Pca2₁ Hf0.5Zr0.5O2 with Gd on 6.25% and Ta on 6.25% of the cation sites, stress-free, one quasi-random Hf14Zr14Gd2Ta2O64 cell; r²SCAN+rVV10; mean Bader charge of Gd 2.21 e; mean Bader charge of Hf 2.73 e; mean Bader charge of Zr 2.69 e; mean Bader charge of Ta 3.04 e; mean Bader charge of O -1.35 e
amorphous InGaZnO4, O atom (bonded to 2 Ga and 1 Zn; 3.18 Å from the defect) at an O vacancy holding one H (charge -1; as H on metal; the missing O was bonded to 1 In, 1 Ga and 1 Zn; nearest metals Ga at 1.4 Å, In at 1.7 Å, Zn at 2.2 Å, Zn at 3.3 Å and In at 3.5 Å); r²SCAN (remark: such values missed their lab check; a learned potential made the glass; metals trap two of the electrons, and in HSE06 such forms are almost never as stable as charge +1); quadrupole coupling C_Q of ¹⁷O 3.95 MHz; field-gradient asymmetry η 0.55
reaction H2* → 2 H* on Si-terminated HfSi(210) (axes b < c < a); r²SCAN+rVV10//rev-vdW-DF2 (remark: the same calculation in rev-vdW-DF2 missed its lab check); activation barrier from the adsorbed reactant 0.61 eV; energy of the transition state relative to the gas-phase reactant 0.17 eV
atomic O adsorbed on Si-terminated CoSi2(111) precovered with 3.6 CO per nm², 1.12 nm² cell; rev-vdW-DF2; net Bader charge on the adsorbate -1.33 e; work function change on adsorption 0.17 eV; highest harmonic wavenumber of the adsorbate 743 cm-1
amorphous Ga2O3 (a-Ga2O3), O atom (neighbours Ga at 1.90 Å (which has 4 O), Ga at 1.91 Å (4 O), Ga at 2.00 Å (5 O); 2.62 Å from the defect) at an O vacancy (charge +1; the missing O was bonded to 3 Ga; nearest metals Ga at 1.8 Å, Ga at 1.8 Å, Ga at 1.9 Å, Ga at 3.4 Å and Ga at 3.5 Å); LAK on r²SCAN geometries (remark: not checked against measurements; a learned potential made the glass; this form is never the stable one in HSE06); isotropic ¹⁷O hyperfine coupling -75.0 MHz; principal ¹⁷O hyperfine value (smallest in size) -62.0 MHz; principal ¹⁷O hyperfine value (middle in size) -63.0 MHz; principal ¹⁷O hyperfine value (largest in size) -101 MHz
the gas-phase reaction Mo((CH3)3CN)2Cl2 → Mo((CH3)3CN)(NH)Cl2 + CH3C(CH2)CH3; r²SCAN-D4//PBE0-D3(BJ) (remark: the same calculation in ωB97M-V missed its lab check on main-group barriers); activation enthalpy at 298 K (one step) 221.6 kJ/mol
Ni2Al3 (P-3m1), C migration by the interstitial mechanism, in the fastest direction, within the (001) plane; r²SCAN+rVV10 + harmonic transition-state theory on rescaled r²SCAN geometries and vibrations (remark: not checked against measurements); log10 of the diffusivity in m²/s (100 °C) -13.2; log10 of the diffusivity in m²/s (400 °C) -10.2; log10 of the diffusivity in m²/s (800 °C) -8.7; activation energy of diffusion (Arrhenius slope at 400 °C) 0.51 eV; log10 of the diffusion prefactor D0 in m²/s (400 °C) -6.4
diamond-cubic Ge, O(i)–S(Ge) complex, at the measured lattice, charge +2, atom: S with 4 Ge at 2.40 to 2.57 Å and 1 O at 2.81 Å, part of the defect; r²SCAN; Bader charge of S (ground state) -0.75 e
otherwise clean GaAs(001)-c(4×4)β, reaction C2H5* → C2H5(g) (desorption of a radical) at a surface As atom, a neighbouring As bears nothing, the dimer is the middle one of its block, 1.28 nm² cell; rev-vdW-DF2//r²SCAN+rVV10 (remark: not checked against measurements); desorption energy 1.32 eV
a-In-Ga-O (cation ratio In:Ga = 1:1), In atom (neighbours O at 2.05, 2.05, 2.12, 2.19 and 2.20 Å; nearest metal Ga at 3.13 Å; 2.35 Å from the defect) at an O vacancy (charge +1; the missing O was bonded to 1 In and 2 Ga; nearest metals Ga at 1.8 Å, Ga at 1.9 Å, In at 2.3 Å, In at 3.5 Å and Ga at 3.6 Å); r²SCAN (remark: a learned potential made the glass; this form is never the stable one in HSE06); net s spin on the atom (in its PAW sphere) -0.001 electrons; net p spin on the atom (in its PAW sphere) 0.000 electrons; net d spin on the atom (in its PAW sphere) 0.002 electrons
gaseous HfS, name: hafnium monosulfide; ωB97M-V without VV10//ωB97X-D3(BJ); dipole moment 4.46 D
clean Si(001)-(2×1) surface, reaction As (second layer) + Si (top layer) → As (top layer) + Si (second layer) (direct exchange between the top two layers; the two bonded atoms swap places directly, with no adatom or vacancy to help), 2.36 nm² cell; rev-vdW-DF2//r²SCAN+rVV10 (remark: not checked against measurements; a bare dimer is flat rather than buckled in some state); reaction energy -0.83 eV
one Co atom on free-standing monolayer 1T-ZrS2 with one S vacancy in the upper face, where it lands from above, in a periodic sheet of 47 atoms; HSE06+rVV10 on r²SCAN+rVV10 geometries (remark: the spin state depends on the k-mesh); highest filled level relative to the vacuum (on the atom's side) -5.19 eV; lowest empty level relative to the vacuum (on the atom's side) -4.91 eV
free-standing (100) film of 2 cation layers cut from body-centred tetragonal (P42/mnm) AlN, indexed on a 5.3 × 5.3 × 3.1 Å cell, bare; r²SCAN+rVV10 (remark: not checked against measurements); energy of the crystal that it was cut from relative to the bulk wurtzite (P63mc) phase 71.5 meV per cation
one scandium atom on a suspended hexagonal BN single layer containing a double vacancy, where it lands; r²SCAN+rVV10 (remark: this method missed its lab check); distance from the sheet's mid-plane 1.13 Å
aqueous [Cu(OH)4]⁻, square planar, singlet; B3LYP-D4/C-PCM with 12 explicit outer waters; mean bond length from Cu to hydroxide 1.837 Å; mean number of hydrogen bonds donated to the outer waters 2.7; mean number of hydrogen bonds accepted from the outer waters 7